Calculated properties

## Al4Ni2TaTi [Pmm2], -3% strain applied along the [001] axis
r²SCAN results
mean atomic volume: 14.2 Å³/atom

## Mg3Cd3Zn4Sn2 [I4/mmm]
WC results
mean atomic volume: 19.4 Å³/atom

## Ge3SiTe4Ti4 [I-42m]
MACE-MPA-0 (machine-learned potential) results
mean atomic volume: 19.2 Å³/atom

## Mo2AlRh [Cmmm]
GGA-PBEsol results
mean atomic volume: 14.5 Å³/atom

## O6Ti2Zr [Cm]
MACE-MPA-0 (machine-learned potential) results
mean atomic volume: 11.9 Å³/atom

## MgWSe4 [P2/c]
r²SCAN results
mean atomic volume: 23.7 Å³/atom

## BLuPtRh2 [P4/mmm]
OFR2 results
mean atomic volume: 14.4 Å³/atom

## epsilon1-Cu3Ge [Pmmn], +0.75% biaxial strain in the (001) plane
GGA-PBEsol results
mean atomic volume: 12.3 Å³/atom

## AtO6RbSr2 [R-3]
r²SCAN results
mean atomic volume: 17.7 Å³/atom

## ordered SnS1.25Te0.75 [P3m1]
BEEF-vdW results
remark: doubtful: it relaxed to a cell whose proportions differ from the given one's by over 8%
mean atomic volume: 29.0 Å³/atom

## AuAgSn [Imm2]
r²SCAN results
mean atomic volume: 21.7 Å³/atom

## Ga6NP4As [P3m1]
PET-OMAD-S (machine-learned potential) results
mean atomic volume: 19.0 Å³/atom